the gas-phase oxidative addition IrCp(CO) + H2O → IrHCp(OH)(CO) by PBE0-D3(BJ)//ωB97X-D3(BJ) (remark: the same calculation in ωB97M-V missed its lab check on activation energies; strong spin-orbit coupling is left out) -> activation enthalpy at 298 K (from separated reactants, triplet path) 119.4 kJ/mol